{"compound": "Ta2Ga", "space_group": "P6_3/mmc", "method": "MACE-MPA-0 (machine-learned potential)", "elastic modulus C44 [GPa]": 50.05, "Hill-averaged Poisson ratio": 0.346, "longitudinal sound speed in the polycrystalline material [km/s]": 4.587, "speed of sound (shear waves, polycrystal) [km/s]": 2.227, "θ_D from elastic constants [K]": 289.8}